monoclinic HfO2 in P21/c, C on O's site next to a vacancy of O, on the O site with 4 Hf neighbours at a mean 2.20 Å and the O site with 3 Hf neighbours at a mean 2.08 Å, net spin 0 μB at charge +2 and 1 μB at charge +1, in a metastable form at charge +2
functional: r²SCAN
remark: one charge is never the lowest (negative U); this method missed its lab check
(2+/+) defect level above the top of the valence band: 1.00 eV
(2+/+) defect level below the bottom of the conduction band: 3.58 eV

4H-SiC in P63mc, As on Si's site next to Be on Si's site, in its lowest form at each charge
functional: r²SCAN
remark: its two charges lie on unlike sites or axes; not checked against measurements
(0/-) defect level above the top of the valence band: 0.49 eV
pressure dependence of the (0/-1) level above E$_V$, d(E$_T$ − E$_V$)/dP: -3 meV/GPa
d(E$_C$ − E$_T$)/dp, 0/-1 level: 5 meV/GPa

wurtzite OZn in P6$_3$mc, #186, $\mathrm{Sn_{Zn}}$–$\mathrm{H_{i}}$, net spin 1 μB at charge +2 and 0 μB at charge +1
functional: HISS
remark: one charge is never the lowest (negative U); the pair isn't bound at some charges; this method missed its lab check
(2+/+) defect level above the top of the valence band: 1.45 eV
(2+/+) defect level below the bottom of the conduction band: 2.01 eV

wurtzite AlN, $\mathrm{Tc_{Al}}$ center, net spin 5 μB at charge -1 and 4 μB at charge -2
functional: r²SCAN
remark: this method missed its lab check
(-/2-) defect level above the top of the valence band: 4.57 eV
(-/2-) defect level below the bottom of the conduction band: 0.33 eV

Al4Sb3As in P-43m, interstitial Ni, an ordered alloy
functional: G0W0 from r²SCAN + r²SCAN+rVV10 relaxation energies
remark: a lower state may be missing; spin-orbit coupling matters here, and is left out; less sure for a partly filled d or f shell; a charge may not be stable; not converged with the cell's size; not checked against measurements
(+/0) defect level above the top of the valence band: 0.43 eV